Computed values

With HSE06@PBE, we obtain for GeSi$_{3}$O$_{8}$ (C2/m) (+1% biaxial strain in the (100) plane) a calculated E$_{g}$ (direct) of 5.332 eV.
With HSE06@PBE, we obtain for ZnCdMg$_{2}$S$_{4}$ (Pm) a calculated E$_{g}$ (direct) of 3.138 eV.
Calculations on Ta$_{2}$AlLaS$_{8}$ (Cm) with r2SCAN yield a calculated E$_{g}$ (direct) of 1.262 eV.
Calculations on ZrMoO5 (I4mm) (at 12 GPa) with rev-vdW-DF2 yield a calculated E$_{g}$ (direct) of 1.208 eV.
Calculations on SiSn (R3m) (-2% biaxial strain in the (0001) plane) with PBEsol yield a calculated E$_{g}$ (direct) of 0.650 eV.
Calculations on YLaO$_{3}$ (P3m1) (-0.75% uniaxial strain along [0001]) with PBE yield a calculated E$_{g}$ (direct) of 4.442 eV.
Calculations on ZrPtS2Se2 (P3m1) (+0.75% shear strain between [0001] and [1-100]) with HSE06 yield a calculated E$_{g}$ (direct) of 1.188 eV.
With HSE06@PBE, we obtain for HfGe2SiO8 (P3) a calculated E$_{g}$ (direct) of 5.424 eV.
Calculations on In$_{2}$PAs (P3m1) with PBEsol (remark: doubtful: the gap is so narrow that the bands may be crossed or inverted) yield a calculated E$_{g}$ (direct) of 0.059 eV.
With HSE06@PBE, we obtain for Sn$_{2}$RbCsBr$_{6}$ (P4/mmm) a calculated E$_{g}$ (direct) of 1.053 eV.
Calculations on Al$_{2}$O$_{3}$ (R$\bar{3}$) (+3% shear strain between [1-100] and [0001]) with B3LYP yield a calculated E$_{g}$ (direct) of 8.100 eV. In experiments on unstrained Al2O3 (sapphire, R-3c), the band gap is 9.0 eV.
With HSE03, we obtain for α-GeTe (+0.8% biaxial strain in the (11-20) plane) a calculated E$_{g}$ (direct) of 0.751 eV.
Calculations on ZrSi$_{2}$N$_{4}$ (Pm) (-3.6% uniaxial strain along [010]) with GFN1-xTB (tight binding) yield a calculated E$_{g}$ (direct) of 1.387 eV.
Calculations on Ti$_{2}$ZrBa$_{3}$O$_{9}$ (P4mm) (at 10 GPa) with PBEsol yield a calculated E$_{g}$ (direct) of 1.966 eV.
Calculations on zinc-blende AlP (F-43m) (at 3 GPa) with HSE06@PBE yield a calculated E$_{g}$ (direct) of 4.468 eV. Measurements on AlP (cubic, F-43m) at ambient pressure find a smallest direct gap of 3.6 eV (4.2 K, at Γ point).
Calculations on a sheet of BiSbTe3 with PBE+D3(BJ) yield a calculated E$_{g}$ (direct) of 1.047 eV.
With B3LYP, we obtain for rock salt CdS a calculated E$_{g}$ (direct) of 3.149 eV. Experiment gives CdS (wurtzite, P63mc) a band gap of 2.42 eV (at Γ).
With PBE, we obtain for AlIn$_{2}$P$_{2}$Sb (Imm2) (on the lattice of In2AlAs2Sb) (remark: doubtful: the gap is so narrow that the bands may be crossed or inverted) a calculated E$_{g}$ (direct) of 0.041 eV.
Calculations on chalcopyrite GaCuTe$_{2}$ with r2SCAN yield a calculated E$_{g}$ (direct) of 0.724 eV. Experiment gives it a band gap of 1.2 eV (chalcopyrite, 300 K).
With LDA, we obtain for TiZr$_{3}$O$_{8}$ (Pmm2) a calculated E$_{g}$ (direct) of 2.810 eV.
With r2SCAN+rVV10, we obtain for ScLa$_{3}$O$_{6}$ (Cm) a calculated E$_{g}$ (direct) of 4.040 eV.
Calculations on Ga$_{3}$ScO$_{6}$ (R3) with PBE yield a calculated E$_{g}$ (direct) of 3.235 eV.
With PBE+D3, we obtain for Ga$_{3}$InSe$_{4}$ (P3m1) (on the lattice of InGa3S4) a calculated E$_{g}$ (direct) of 1.214 eV.
With HSE06@PBE, we obtain for AlGa$_{2}$As$_{3}$ (Imm2) a calculated E$_{g}$ (direct) of 1.407 eV.